amorphous InGaZnO<sub>4</sub> (a-InGaZnO<sub>4</sub>), Zn atom (with a share of the trapped electrons; neighbours O at 1.94, 2.00 and 2.20 Å; nearest metal In at 2.67 Å; 1.86 Å from the defect) at an O vacancy (charge 0; the missing O was bonded to 2 In, 1 Ga and 1 Zn; nearest metals In at 1.8 Å, Zn at 1.9 Å, Ga at 2.2 Å, In at 2.7 Å and Zn at 3.2 Å) | LAK on r2SCAN geometries (remark: such values missed their lab check; a learned potential made the glass) | ⁶⁷Zn quadrupolar coupling constant C_Q 19.6 MHz | quadrupole asymmetry parameter η 0.77